optPBE-vdW run on rhombohedral Fe6Si (R-3m), NM calculation finished: mean atomic volume = 10.7 Å^3/atom
DFT (r2SCAN) run on rhombohedral Ta2TiW2C5 (R3m) finished: theoretical energy gap = 0.00 eV